The neutral Nb vacancy (V<sub>Nb</sub>) in KBa<sub>3</sub>Nb<sub>4</sub>O<sub>12</sub> (space group P4/mmm, no. 123) (40-atom cell, chemical potentials of the pure elements) was studied in HSE (remark: doubtful: it includes the strain energy of another functional's geometry), where its defect formation enthalpy ΔH<sub>f</sub> equals 2.3 eV.
Within TM, the neutral Pd vacancy (V<sub>Pd</sub>) (site 1 of 4) in PtPd<sub>9</sub>Au<sub>2</sub> (space group P4/mmm, no. 123) (24-atom cell, chemical potentials of the pure elements) (remark: doubtful: it includes the strain energy of another functional's geometry) is found to have a defect formation enthalpy ΔH<sub>f</sub> of 1.6 eV.
Within r²SCAN+D3(BJ), the neutral Zr vacancy (V<sub>Zr</sub>) (next to 3 Hf, 12 Zn and 1 Zr) in ordered Hf<sub>0.25</sub>Zr<sub>0.75</sub>Zn<sub>2</sub> (space group P3m1, no. 156) (36-atom cell, chemical potentials of the pure elements) is found to have a defect formation enthalpy ΔH<sub>f</sub> of 2.0 eV.
Within mBEEF, neutral C in an interstitial position (C<sub>i</sub>) in Pt<sub>6</sub>AuIn (space group P4/mmm, no. 123) (32-atom cell, chemical potentials of the pure elements) (remark: doubtful: it includes the strain energy of another functional's geometry) is found to have a defect formation enthalpy ΔH<sub>f</sub> of 1.4 eV.
Within DFT-LDA, the neutral Ga vacancy (V<sub>Ga</sub>) (site 5 of 8) in ordered GaTe<sub>0.375</sub>Se<sub>0.375</sub>S<sub>0.25</sub> (space group Cm, no. 8) (32-atom cell, chemical potentials of the pure elements) (remark: doubtful: it includes the strain energy of another functional's geometry) is found to have a defect formation enthalpy ΔH<sub>f</sub> of 2.0 eV.
A neutral Ti vacancy in TiPtTe4 (space group P-3m1) (24-atom cell, from the pure elements) was studied in HSE06+D3(BJ) (remark: doubtful: it includes the strain energy of another functional's geometry), where its defect formation enthalpy ΔH<sub>f</sub> equals 3.9 eV.
Within r²SCAN, a neutral Hf vacancy in Hf2TiNi4Ge4 (space group Immm) (33-atom cell, from the pure elements) is found to have a defect formation enthalpy ΔH<sub>f</sub> of 3.7 eV.
The neutral Y vacancy (V<sub>Y</sub>) in Y<sub>2</sub>PtNi<sub>3</sub>Si<sub>4</sub> (space group P-4m2, no. 115) (30-atom cell, chemical potentials of the pure elements) was studied in r²SCAN+SOC (remark: doubtful: it includes the strain energy of another functional's geometry), where its defect formation enthalpy ΔH<sub>f</sub> equals 4.8 eV.
Within DFT-LDA, a neutral Na self-interstitial (Na<sub>i</sub>) in Na<sub>2</sub>TlAs (space group P2<sub>1</sub>/m, no. 11) (32-atom cell, chemical potentials of the pure elements) (remark: doubtful: it includes the strain energy of another functional's geometry) is found to have a defect formation enthalpy ΔH<sub>f</sub> of 0.0 eV.
Within DFT-LDA, a neutral S vacancy (site 4 of 4) in CsIn5S8 (space group C2/m) (28-atom cell, from the pure elements) (remark: doubtful: it includes the strain energy of another functional's geometry) is found to have a defect formation enthalpy ΔH<sub>f</sub> of 2.4 eV.
A neutral Ti-on-In antisite (site 1 of 2) in CaIn2TiO6 (space group R3) (40-atom cell, from the pure elements) was studied in r²SCAN+D3(BJ)-ATM (remark: doubtful: it includes the strain energy of another functional's geometry), where its defect formation enthalpy ΔH<sub>f</sub> equals -3.3 eV.
Neutral antisite Sr on the Al sublattice (Sr<sub>Al</sub>) (site 1 of 3) in SrZn<sub>2</sub>Al<sub>6</sub> (space group P4/mmm, no. 123) (36-atom cell, chemical potentials of the pure elements) was studied in SevenNet-0 (machine-learned potential), where its defect formation enthalpy ΔH<sub>f</sub> equals 0.5 eV.
Within rev-vdW-DF2, the neutral Pd vacancy (V<sub>Pd</sub>) (site 6 of 7) in PtPd<sub>14</sub>Bi (space group Amm2, no. 38) (32-atom cell, chemical potentials of the pure elements) (remark: doubtful: it includes the strain energy of another functional's geometry) is found to have a defect formation enthalpy ΔH<sub>f</sub> of 0.6 eV.
The neutral W vacancy (V<sub>W</sub>) in Ti<sub>2</sub>WRu (space group P4/mmm, no. 123) (32-atom cell, chemical potentials of the pure elements) was studied in PET-MAD-S 1.6 (machine-learned potential), where its defect formation enthalpy ΔH<sub>f</sub> equals 2.0 eV.
A neutral Si-on-C antisite in Zr4SiC2 (space group P21/m) (28-atom cell, from the pure elements) was studied in DFT-LDA (remark: doubtful: it includes the strain energy of another functional's geometry), where its defect formation enthalpy ΔH<sub>f</sub> equals 1.2 eV.
A neutral Sb-on-As antisite (site 1 of 4) in Ga2Al5As4Sb3 (space group R3m) (42-atom cell, from the pure elements) was studied in SevenNet-l3i5 (machine-learned potential), where its defect formation enthalpy ΔH<sub>f</sub> equals 0.5 eV.